First-principles data

Calculations on the protonolysis reaction SiCl4(g) + PH3(g) → PH2SiCl3(g) + HCl(g) with ωB97X-D3(BJ) yield a Si-Cl distance (reacting bond in the first reactant) of 2.02 Å, a Si-Cl Mayer bond order (reacting bond in the first reactant) of 1.25, a Hirshfeld charge on the Si in the first reactant of 0.34 e, a H-P distance (reacting bond in the second reactant) of 1.42 Å and a H-P Mayer bond order (reacting bond in the second reactant) of 0.98.